DFT results

With DFT-r2SCAN, we obtain for Al6 Ba1 Hf1 Ni4 in No. 191 (biaxial ε∥ = +2.4%, (0001) plane) a density of states within about 0.4 eV of the Fermi level of 0.602 states/eV per atom.